First-principles data

NaCuZrSe₃ in Pnma | r2SCAN+rVV10 | ΔEf: -1.2 eV atom⁻¹
GdMnGe in P4/nmm | r2SCAN | B0: 77 GPa
TaCuSi in Pnma | r2SCAN | calculated energy gap: 0.0 eV
Cs4MnF6 in R-3c | r2SCANh | calculated energy gap: 4.0 eV
Bi₄GeS₇(001) surface in C2/m, against: CdTe | r2SCAN+rVV10 | ionisation potential from a semi-local functional: 5.09 eV | E_vac − E_CBM (semilocal DFT): 4.26 eV
TcFe₁₂(145̄0) surface in R3̄ | r2SCAN | WF: 4.2 eV
Zr₃AlC in Pm3̄m | r2SCAN+rVV10 | density: 5.66 g/cc | cohesion energy: 6.49 eV atom⁻¹ | DOS(EF): 0.404 per eV per atom
PbMg₈Hg₁₆Cd₇S₃₂ in I4̄2m | HSEsol | cell volume per atom: 24 Å^3/atom
C36 NbZn₂ | RPBE | H adsorption energy (RPBE): -0.69 eV | energy of adsorption of OH (GGA-RPBE): -1.362 eV | RPBE-calculated ΔE_ads(H) − ΔE_ads(OH): 0.68 eV
TaNb₂C₂(0001) surface in R3̄m | r2SCAN | WF: 4.6 eV
CuHgSe2 in I-42d | RPBE (remark: −0.37 eV and −0.29 eV on other faces) | energy of adsorption of CO (GGA-RPBE): -0.54 eV
zinc-blende MgSe in F-43m | HSE06 | calculated energy gap: 3.7 eV; vs experiment: band gap = 4.05 eV (zinc blende, 300 K)
HoCuIn in P6̄2m | r2SCAN (remark: 4f moments left out) | net magnetization: 0.0 μ_B/atom
Ba₈LaZr₇O₂₄ in Pm3̄m | r2SCAN0 | calculated energy gap: 0.0 eV
HfBr2F2 in P4/mmm | HSE06+D3 | calculated energy gap: 3.8 eV
UNbC₂ in R3̄m | PBEsol | density: 11.76 g/cc | energy relative to competing phases: -71 meV atom⁻¹ | DOS(EF): 0.86 per eV per atom
ThCu₂Ga₃ in P6/mmm | r2SCAN | density: 9.31 g/cc | energy relative to competing phases: 60 meV atom⁻¹ | cohesion energy: 4.11 eV atom⁻¹ | DOS(EF): 0.38 per eV per atom
LiCo₂Ni₅ in Fmm2 | r2SCAN | largest local moment: 2.01 Bohr magnetons | Js: 0.97 T | abs(P(EF)): 62 % | energetic preference for ferromagnetism over the lowest-lying alternative ordering: 68 meV per magnetic atom
MgAs₂(110) surface in I4₁22 | r2SCAN (remark: perhaps lowered by a distortion) | specific surface energy: 0.9 J m-2
NaZnP in P4/nmm | derived from HSE06, and from the study of doping limits (r2SCAN, against HSE06's band edges) | doping-limit window width: 1.86 eV
Ga₈As₇P in F4̄3m, As vacancy | a hydrogen-like model (on r2SCAN's band mass) (remark: a hydrogen-like estimate) | donor level below the CBM (DD-RSH-CAM): 0.01 eV
Sc₂RuAl₃ in P6₃/mmc | PBEsol | density: 4.45 g/cc | energy relative to competing phases: -45 meV atom⁻¹ | DOS(EF): 0.67 per eV per atom
CaNb2O6 in Pbcn | HSE06 | calculated minimum direct band gap: 5.35 eV
Be16Si16As16P15N in P1 | r2SCANh | net magnetization: 0.0 μ_B/atom